When LaCuZn2 (Cmcm) is calculated with PBE, the density is 7.10 g/cm³, the cohesive energy is 2.80 eV/atom and the states at Fermi level is 0.52 per eV per atom. We ran r2SCAN+rVV10 on CuZn2InSe4 (I-42m) and found that its density is 5.57 g/cm³, its energy above competing phases is 5 meV/atom and its cohesive energy is 3.28 eV/atom.